{"compound": "bare Ge(100) slab with p(2×2) dimer buckling", "system": "surface Ge atom (bonded to 3 Ge, and to N of the adsorbate; 0.3 Å below the adsorbate-free surface's top heavy atom) beside reacted Ta(NMe2)5 (split into C8H24N4Ta (on Ge) and C2H6N (on Ge)), θ = 0.78 nm⁻²", "method": "r²SCAN ΔSCF on r²SCAN+rVV10 geometries", "remark": "its lab check passed, but had no case like this; a 3p hole stands in for the 3d one; other products may be lower", "BE(Ge 3d5/2) relative to E_vac of the surface prior to adsorption (single-line experimental calibration) [eV]": 33.79, "ΔEB(Ge 3d5/2) relative to the substrate line [eV]": -0.01, "initial-state part of BE(Ge 3d5/2) − BE(substrate Ge 3d5/2) [eV]": -0.19, "ΔBE_final(Ge 3d5/2) vs. substrate peak [eV]": 0.18}